harmonic transition-state theory on RPBE//rev-vdW-DF2 run on reaction Rh(cod)(Cp)* → Rh(Cp)* + cod* on Rh(111) precovered with 7.6 CO per nm², 1.57 nm² cell, cod: 1,5-cyclooctadiene (remark: the barrier may be too high, as the path starts above the reactants' lowest state; DFT didn't follow the whole path; may be too fast, as any rise to the separated fragments isn't counted; the reactant is unbound in this method, so this means little) finished: decadic logarithm of the forward rate coefficient in s⁻¹ at 200 °C = -19.9, decadic logarithm of the forward rate coefficient in s⁻¹ at 300 °C = -14.1, decadic logarithm of the forward rate coefficient in s⁻¹ at 400 °C = -10.1
harmonic transition-state theory on optB88-vdW//rev-vdW-DF2 run on the reaction C2H4* → 2 CH2* on Si-terminated PtSi(011) (axes b < a < c) precovered with 15.8 Si per nm², 1.58 nm² cell (remark: the same calculation in rev-vdW-DF2 missed its lab check on clean surfaces' barriers; the surface itself rearranges; the layer rearranges into a higher form than its reference, and a lower one may exist; the barrier may be too high, as the path starts above the reactants' lowest state; the search may have missed a lower arrangement of the layer) finished: decadic logarithm of the forward rate coefficient in s⁻¹ at 200 °C = -11.7, decadic logarithm of the forward rate coefficient in s⁻¹ at 300 °C = -7.2, decadic logarithm of the forward rate coefficient in s⁻¹ at 400 °C = -4.0